ωB97M-V//ωB97X-D3(BJ) run on gaseous ZrCl3(OSiMe3), name: trichloro(trimethylsiloxo)zirconium (remark: not checked against measurements) finished: vertical ionization energy = 10.71 eV, adiabatic ionization energy (AIE) = 9.61 eV, vertical electron affinity (VEA) = 0.33 eV, adiabatic electron affinity = 1.14 eV, VDE (anion) = 2.07 eV
r2SCAN meta-GGA run on amorphous In-Ga-Zn oxide (In:Ga:Zn = 4:2:3), Ga atom (bonded to 4 O; 3.39 Å from the defect) at an O vacancy holding two H (charge +2; as one H on metal and a hydroxyl; the missing O was bonded to 4 In; nearest metals In at 2.1 Å, In at 2.3 Å, In at 2.6 Å, In at 2.6 Å and In at 3.3 Å) (remark: such values missed their lab check; a learned potential made the glass) finished: nuclear quadrupole coupling constant C_Q of ⁷¹Ga = 15.3 MHz, quadrupolar asymmetry parameter ηQ = 0.52
scalar-relativistic r2SCAN run on pair of neutral Ga and Te atoms in vacuum, lowest-energy electronic solution found finished: energy gap between the two lowest electronic configurations found at 0.45 Å = 0.21 eV, energy gap between the two lowest electronic configurations found at 0.5 Å = 0.48 eV, energy gap between the two lowest electronic configurations found at 0.6 Å = 0.46 eV, energy gap between the two lowest electronic configurations found at 0.7 Å = 0.72 eV
DLPNO-CCSD(T)/CBS//B3LYP-D4 plus ωB97M-V/SMD solvation run on aqueous Si–C hydrolysis by H2O in SiC or SiCO modeled as a Si(OH)F2-CH2SiH3 cluster, neat H₂O, associative path, 3 added explicit H₂O (remark: this method missed its lab check) finished: free energy of activation ΔG_act (25 °C, max. rise from reactants or any prior minimum) = 174.1 kJ mol⁻¹, log₁₀(k_TST/s⁻¹) per bond (pure H₂O, 25 °C) = -17.7
scalar-relativistic r2SCAN run on pair of neutral Cu and Re atoms in vacuum, lowest-energy electronic solution found finished: energy gap between the two lowest electronic configurations found at 2 Å = 0.39 eV, energy gap between the two lowest electronic configurations found at 2.2 Å = 0.51 eV
rev-vdW-DF2 run on Si(110) surface with all other sites capped by H, band of the bend of SiH bonded to three Si (2 modes per cell) at the reacting site after the step SiH3* → SiH* + H2(g) (at two bonded surface atoms (Ge-SiH3 and Ge-H)), 1.3 nm² per periodic cell (remark: the product may have lower forms) finished: intensity-weighted harmonic frequency ΣI_iω_i/ΣI_i = 608 cm^-1
r2SCAN-D4//ωB97X-D3(BJ) run on gas-phase ion-pair dissociation e⁻ + LaCl3(AsH3) → LaCl2(AsH3)⁺ + Cl⁻ + e⁻ (remark: not checked against measurements) finished: thermodynamic threshold energy at 0 K = 7.19 eV
HSE06 hybrid DFT run on CaF2 in Fm-3m, interstitial F next to interstitial H, in its lowest form at each charge (remark: not checked against measurements) finished: V_rel (q = 0) = 10.3 Å^3, strain derivative of the formation energy in charge state 0 under tensile biaxial strain in the (001) plane = -79 meV/%, strain derivative of the defect formation energy for uniaxial stress along [110] (tensile strain positive), charge state 0, minimum over defect orientations = -36 meV/%, strain sensitivity of the defect formation energy under [110] uniaxial tensile stress, signed maximum over orientations (q = 0) = -5 meV/%
r2SCAN meta-GGA run on V_O in a-In-Ga-O (In:Ga = 1:2), averaged over O sites with 2 In + 2 Ga neighbours (remark: a learned potential made the glass; not checked against measurements) finished: relative energy with respect to the average oxygen site, charge +2 = -0.14 eV
HSE06 on r2SCAN+rVV10 geometries run on antipolar orthorhombic (Pbca) Hf0.5Zr0.5O2 with Ca on 3.12% of the cation sites, compensating vacancies on 1.56% of the O sites and uncompensated vacancies on 1.56% of the O sites, stress-free, one quasi-random Zr16Hf15CaO62 cell (remark: not checked against measurements) finished: total energy difference with respect to the polar Pca2_1 polymorph = -9.8 meV per formula unit
r2SCAN meta-GGA run on cubic In2O3, vacancy-mediated yttrium diffusion on the indium sublattice, path: the lowest for long-range travel, charge -3 (remark: a rival form or path lies close; not checked against measurements) finished: pressure derivative of the migration barrier, dE_m/dP = -1.2 Å^3, dE_m/dε for in-plane biaxial strain, (001) plane (ε > 0 in tension, min. over orientations) = -145 meV/%, highest slope of migration energy vs. tensile biaxial strain in the (001) plane among hop orientations = 174 meV/%, smallest signed change in migration barrier per unit tensile strain over all orientations, uniaxial stress along [110] = -62 meV/%, maximum strain derivative of the migration barrier over orientations, uniaxial stress along [110] (tensile strain positive) = 107 meV/%
transition-state theory on ωB97M-V//PBE0-D3(BJ) run on the gas-phase reaction Si(nPr)(NMe2)3 → SiH(NMe2)3 + propene (remark: not checked against measurements) finished: lg(k∞/s⁻¹) at T = 200 °C = -25.1, lg(k∞/s⁻¹) at T = 300 °C = -18.5, lg(k∞/s⁻¹) at T = 400 °C = -13.8